Calculated properties

the reaction Al(N(CH3)3)* → Al* + N(CH3)3* on Rh(111) by r²SCAN+rVV10//rev-vdW-DF2 (remark: the same calculation in rev-vdW-DF2 missed its lab check; the slab's lower magnetic state isn't used) => forward barrier Ea,fwd, referenced to the adsorbed reactant 1.25 eV
shorted metal-ferroelectric-metal structure of Pca2_1 Hf0.5Zr0.5O2(001) with Mo(110) as top and bottom electrodes, 8 cation planes thick, ordered alloy, bcc Mo strained to fit the film, abrupt single-domain model, polarization counted from cubic fluorite, with Y in place of all the outermost cations and 1/2 O removed for each outermost cation at its top interface, at the bottom electrode by RPBE on r²SCAN+rVV10 geometries (remark: the same calculation in r2SCAN+rVV10 missed its lab check; includes any change in the interface's bonding) => Φn(P away from electrode) − Φn(P toward electrode) 0.13 eV
electron-induced dipolar dissociation of gaseous RhOI into O⁻ and RhI⁺ by CCSD(T)//ωB97X-D3(BJ) (remark: not checked against measurements; some of this molecule's thresholds have a large triples correction; includes a large, rough spin-orbit shift; a ground state's spin is unsure) => thermodynamic threshold (T = 0 K) 10.72 eV
Pca2₁ ZrO2 with 3.12% Ta on cation sites and 1.56% N on anion sites, at zero stress, one Zr31TaO63N SQS realization, spatially uniform switching, roles of polar and spacer layers exchanged by r²SCAN+rVV10 (remark: this method missed its lab check; another path to the same state is lower; real films switch at far lower fields) => ideal coercive field from the steepest point of the switching energy profile, forward 15.6 MV/cm, intrinsic switching field from the maximum slope of the energy path, backward 14.8 MV/cm